Y6In2O (Fm-3m), neutral O interstitial, 36-atom cell; HSEsol; density of states within about 0.4 eV of the Fermi level 0.705 states/eV per atom
rhombohedral calcium nickel ruthenium oxide CaNi2RuO6 (R3, No. 146), point defect He(i)^{×}, calculated in a cell of 40 atoms; TM (remark: doubtful: the cells may be in different spin or electronic states, so their differences needn't come from the stated change); density of states within about 0.4 eV of the Fermi level 0.391 states/eV per atom; spin polarisation near the Fermi level -8.55 %; net spin moment of the cell 18.17 μB
rhombohedral Rh-Cu compound Rh3Cu5 (R-3m, No. 166); vdW-DF-C09; density of states within about 0.4 eV of the Fermi level 0.922 states/eV per atom
hexagonal vanadium gold aluminum carbide V4AuAlC2 (P-6m2, No. 187); LDA; density of states within about 0.4 eV of the Fermi level 0.573 states/eV per atom
tetragonal Ta-Ir-Co compound Ta4IrCo (P4/mcc, No. 124); optB86b-vdW; density of states within about 0.4 eV of the Fermi level 0.885 states/eV per atom
Ti6CuRhPt4 (I4/mmm); r2SCAN+SOC; density of states within about 0.4 eV of the Fermi level 1.006 states/eV per atom; energy of mixing from Ti3RhPt2 and Ti3CuPt2 in the P4/mmm structure -7.421 meV/atom
Sc8As3PSe4 (R-3m), B substituting for Se (site 1 of 2), 1 in 8; LDA; density of states within about 0.4 eV of the Fermi level 0.325 states/eV per atom
hexagonal scandium silicide Sc5Si3 (P63/mcm, No. 193), point defect Bi(Sc) (8-fold site), dopant: Bi, 10%; rev-vdW-DF2; density of states within about 0.4 eV of the Fermi level 0.728 states/eV per atom
monoclinic ordered Pt2Ge0.2Si0.8 (C2/m, No. 12); HSE06; density of states within about 0.4 eV of the Fermi level 0.205 states/eV per atom
Ni5ZnP (P4/mmm); r2SCAN+SOC; density of states within about 0.4 eV of the Fermi level 0.909 states/eV per atom
tetragonal Ti-Ir-Sn compound Ti2Ir2Sn (P4/mbm, No. 127), point defect V(Ir)^{×}, calculated in a cell of 30 atoms; r2SCAN+SOC; density of states within about 0.4 eV of the Fermi level 0.490 states/eV per atom
NbVO4 (Cmcm); TPSS; density of states within about 0.4 eV of the Fermi level 0.423 states/eV per atom; spin polarisation near the Fermi level 99.27 %; largest spin moment on one atom 1.786 μB